Crystal & Symmetry & Method & Kurtz–Perry effective second-harmonic generation coefficient d$_{KP}$ [pm/V] & Maximum second-order NLO coefficient d for co-polarized fundamental and SH waves [pm/V] & Miller's rule coefficient Δ [pm/V] \\
\hline
Nb$_{2}$Co$_{2}$AlSb & I$\bar{4}$2d, #122 & DFT (r2SCAN) & 109 & 148 & 0.011 \\
Y$_{6}$MgSi$_{2}$S$_{14}$ & P3, #143 & DFT (r2SCAN) & 1.72 & 3.86 & 0.011 \\
GeSiON$_{2}$ & Cm, #8 & DFT (r2SCAN) & 1.87 & 2.78 & 0.118 \\
kesterite-type copper zinc silicon selenide & - & DFT (r2SCAN) & 29.5 & 40.3 & 0.074 \\